Computed values

| crystal | system | functional | remark | result |
|---|---|---|---|---|
| amorphous 1:3:6 indium-gallium-zinc oxide | In atom (neighbours O at 2.09, 2.09, 2.16, 2.24, 2.24 and 2.29 Å; nearest metal Ga at 3.02 Å; 4.97 Å from the defect) at an O vacancy holding one H (charge 0; as H on metal; the missing O was bonded to 1 Ga and 2 Zn; nearest metals Ga at 1.7 Å, Zn at 1.8 Å, Zn at 2.2 Å, Zn at 2.6 Å and Ga at 3.2 Å) | HSE06 on r2SCAN geometries | a learned potential made the glass; this form is never the stable one in HSE06 | site-projected s spin magnetisation (PAW sphere) 0.003 electrons; l = 1 projected spin population in the atom's PAW augmentation sphere 0.002 electrons; on-site d spin population (PAW sphere) 0.001 electrons |
| amorphous 1:3:2 indium-gallium-zinc oxide | O atom (neighbours Ga at 1.92 Å (which has 4 O), Ga at 1.92 Å (3 O), Zn at 2.00 Å (4 O), Zn at 2.03 Å (5 O); 2.89 Å from the defect) at an O vacancy (charge +1; the missing O was bonded to 1 In, 1 Ga and 1 Zn; nearest metals Zn at 1.7 Å, Ga at 1.9 Å, In at 2.6 Å, Ga at 3.0 Å and Ga at 3.0 Å) | r2SCAN | a learned potential made the glass; this form is never the stable one in HSE06 | site-projected s spin magnetisation (PAW sphere) 0.005 electrons; l = 1 projected spin population in the atom's PAW augmentation sphere 0.049 electrons |
| a-GaZnO (Ga:Zn = 2:1) | Ga atom (neighbours O at 1.82, 1.83, 1.84 and 1.90 Å; nearest metal Ga at 3.05 Å; 4.78 Å from the defect) at an O vacancy holding one H (charge 0; as H on metal; the missing O was bonded to 3 Ga; nearest metals Ga at 1.6 Å, Ga at 1.9 Å, Ga at 2.1 Å, Ga at 3.6 Å and Ga at 3.6 Å) | HSE06 on r2SCAN geometries | a learned potential made the glass; this form is never the stable one in HSE06 | site-projected s spin magnetisation (PAW sphere) 0.003 electrons; l = 1 projected spin population in the atom's PAW augmentation sphere 0.002 electrons; on-site d spin population (PAW sphere) 0.001 electrons |
| non-crystalline InGaZnO<sub>4</sub> | In atom (neighbours O at 2.14, 2.15, 2.16, 2.17, 2.23 and 2.35 Å; nearest metal In at 2.96 Å; 5.13 Å from the defect) at an O vacancy (charge +1; the missing O was bonded to 1 In, 1 Ga and 2 Zn; nearest metals Ga at 1.9 Å, Zn at 2.2 Å, Zn at 2.3 Å, In at 2.5 Å and Zn at 3.3 Å) | r2SCAN | a learned potential made the glass; it may ionize in a larger cell; this form is never the stable one in HSE06 | site-projected s spin magnetisation (PAW sphere) 0.005 electrons; l = 1 projected spin population in the atom's PAW augmentation sphere 0.002 electrons; on-site d spin population (PAW sphere) 0.001 electrons |
| a-InZnO (In:Zn = 2:1) | O atom (neighbours Zn at 1.97 Å (which has 4 O), Zn at 2.03 Å (5 O), In at 2.16 Å (6 O), In at 2.17 Å (6 O); 2.36 Å from the defect) at interstitial H (charge 0; as H on metal; nearest metals Zn at 1.8 Å, Zn at 1.9 Å, Zn at 2.4 Å, In at 2.6 Å and In at 2.9 Å) | HSE06 on r2SCAN geometries | a learned potential made the glass; the structure isn't a minimum in HSE06; this form is never the stable one in HSE06 | site-projected s spin magnetisation (PAW sphere) 0.003 electrons; l = 1 projected spin population in the atom's PAW augmentation sphere 0.069 electrons |
| amorphous 2:1:1 indium-gallium-zinc oxide | In atom (neighbours O at 2.08, 2.08, 2.18, 2.18 and 2.55 Å; nearest metal Zn at 3.18 Å; 4.01 Å from the defect) at an O vacancy (charge +1; the missing O was bonded to 3 In and 1 Ga; nearest metals In at 1.9 Å, In at 2.0 Å, Ga at 2.4 Å, In at 2.8 Å and Zn at 3.3 Å) | LAK on r2SCAN geometries | a learned potential made the glass; it may ionize in a larger cell; this form is never the stable one in HSE06 | site-projected s spin magnetisation (PAW sphere) 0.003 electrons; l = 1 projected spin population in the atom's PAW augmentation sphere 0.001 electrons; on-site d spin population (PAW sphere) 0.000 electrons |
| amorphous 1:4:1 indium-gallium-zinc oxide | In atom (neighbours O at 2.13, 2.29, 2.31 and 2.32 Å; nearest metal Ga at 3.14 Å; 1.23 Å from the defect) with the most spin in its sphere at an O vacancy (charge +1; the missing O was bonded to 1 In and 2 Ga; nearest metals In at 1.2 Å, Ga at 2.6 Å, Ga at 3.1 Å, Ga at 3.3 Å and Zn at 3.4 Å) | r2SCAN | a learned potential made the glass; this form is never the stable one in HSE06 | site-projected s spin magnetisation (PAW sphere) 0.260 electrons; l = 1 projected spin population in the atom's PAW augmentation sphere 0.084 electrons; on-site d spin population (PAW sphere) -0.005 electrons |
| amorphous 2:3:1 indium-gallium-zinc oxide | Ga atom (neighbours O at 1.81, 1.81 and 1.84 Å; nearest metal In at 3.01 Å; 1.91 Å from the defect) with the most spin in its sphere at an O vacancy (charge +1; the missing O was bonded to 2 In and 2 Ga; nearest metals Ga at 1.9 Å, In at 2.0 Å, In at 2.6 Å, Ga at 2.7 Å and Zn at 3.0 Å) | LAK on r2SCAN geometries | a learned potential made the glass; this form is never the stable one in HSE06 | site-projected s spin magnetisation (PAW sphere) 0.062 electrons; l = 1 projected spin population in the atom's PAW augmentation sphere 0.087 electrons; on-site d spin population (PAW sphere) 0.012 electrons |
| amorphous In-Zn oxide (In:Zn = 1:5) | In atom (neighbours O at 2.09, 2.10, 2.14, 2.20 and 2.57 Å; nearest metal Zn at 2.95 Å; 2.24 Å from the defect) at an O vacancy (charge +1; the missing O was bonded to 3 In; nearest metals In at 2.0 Å, In at 2.0 Å, In at 2.2 Å, Zn at 3.2 Å and Zn at 3.2 Å) | r2SCAN | a learned potential made the glass; it may ionize in a larger cell; this form is never the stable one in HSE06 | site-projected s spin magnetisation (PAW sphere) 0.014 electrons; l = 1 projected spin population in the atom's PAW augmentation sphere 0.020 electrons; on-site d spin population (PAW sphere) 0.009 electrons |
| amorphous 1:1:2 indium-gallium-zinc oxide | O atom (neighbours Zn at 1.88 Å (which has 4 O), Zn at 2.02 Å (3 O), Zn at 2.05 Å (4 O), In at 2.24 Å (5 O); 2.55 Å from the defect) at interstitial H (charge 0; as H on metal; nearest metals Zn at 1.6 Å, Zn at 2.1 Å, Zn at 2.8 Å, Zn at 3.2 Å and In at 3.3 Å) | LAK on r2SCAN geometries | a learned potential made the glass; the structure isn't a minimum in HSE06; this form is never the stable one in HSE06 | site-projected s spin magnetisation (PAW sphere) 0.006 electrons; l = 1 projected spin population in the atom's PAW augmentation sphere 0.131 electrons |
| amorphous 1:1:4 indium-gallium-zinc oxide | In atom (neighbours O at 2.05, 2.06, 2.19, 2.24 and 2.30 Å; nearest metal Zn at 3.06 Å; 4.37 Å from the defect) at an O vacancy (charge +1; the missing O was bonded to 1 Ga and 2 Zn; nearest metals Ga at 1.8 Å, Zn at 2.0 Å, Zn at 2.3 Å, Zn at 3.1 Å and Zn at 3.1 Å) | r2SCAN | a learned potential made the glass; this form is never the stable one in HSE06 | site-projected s spin magnetisation (PAW sphere) 0.002 electrons; l = 1 projected spin population in the atom's PAW augmentation sphere 0.002 electrons; on-site d spin population (PAW sphere) 0.000 electrons |
| amorphous 3:2:1 indium-gallium-zinc oxide | In atom (neighbours O at 2.02, 2.06, 2.15 and 2.17 Å; H at 2.40 Å; nearest metal In at 3.20 Å; 2.4 Å from the defect) at an O vacancy holding one H (charge 0; as H on metal; the missing O was bonded to 2 In, 1 Ga and 1 Zn; nearest metals Ga at 1.9 Å, In at 2.4 Å, Zn at 2.5 Å, In at 2.6 Å and In at 3.6 Å) | HSE06 on r2SCAN geometries | a learned potential made the glass; it may ionize in a larger cell; this form is never the stable one in HSE06 | site-projected s spin magnetisation (PAW sphere) 0.002 electrons; l = 1 projected spin population in the atom's PAW augmentation sphere 0.004 electrons; on-site d spin population (PAW sphere) 0.003 electrons |